* Ra₂AuO₃ in Immm, (010) surface, 8.9 Å thick film: PET-MAD-S 1.6 (machine-learned potential) surface energy σ 0.50 J m-2
* Ru₅Ni in R32, (101̄0) surface, 8.0 Å thick film: PET-OMat-S (machine-learned potential) surface energy σ 2.98 J m-2
* ScCo2 in P63/mmc, (10-10) surface, 8.2 Å film: HSE03 (remark: doubtful: it includes the strain energy of another functional's geometry) surface energy σ 1.57 J m-2
* ordered Mg₀.₅Cd₀.₅S₀.₅Se₀.₅ in P4/mmm, (110) surface, 10.9 Å thick film: HSE surface energy σ 0.22 J m-2
* Co₄ZnAl₅ in P4/mmm, (110) surface, 4.0 Å thick film: vdW-DF (remark: doubtful: it includes the strain energy of another functional's geometry) surface energy σ 1.72 J m-2
* SrOs₂O₆ in P3̄1m, (101̄1) surface, 10.2 Å thick film: SCAN+rVV10 (remark: doubtful: it includes the strain energy of another functional's geometry) surface energy σ 0.81 J m-2
* Fe₂Ir in C2/m, (001) surface, 17.5 Å thick film: GGA-PBEsol surface energy σ 2.97 J m-2
* IrCo₄Ag₃ in P3m1, (112̄0) surface, 5.3 Å thick film: SevenNet-l3i5 (machine-learned potential) surface energy σ 1.65 J m-2
* Zr₂CrN₃ in Immm, (010) surface, 4.5 Å thick film: HSE (remark: doubtful: it includes the strain energy of another functional's geometry) surface energy σ 1.04 J m-2
* Fe₆Ga in R3̄m, (0001) surface, 11.4 Å thick film: HISS (remark: doubtful: it includes the strain energy of another functional's geometry) surface energy σ 2.42 J m-2
* MgZrAg in P4/nmm, (101) surface, 12.6 Å thick film: HSE (remark: doubtful: it includes the strain energy of another functional's geometry) surface energy σ 1.46 J m-2
* Ti₄InGeC₂ in P6̄m2, (112̄0) surface, 7.7 Å thick film: r2SCAN+SOC (remark: doubtful: it includes the strain energy of another functional's geometry) surface energy σ 2.34 J m-2